DFT results

Formula, Symmetry, Functional, Density [g/cm³], Energy above competing phases [meV/atom], Cohesive energy [eV/atom]
La2GeI2, P-3m1, r²SCAN+rVV10, 5.33, -14, 4.57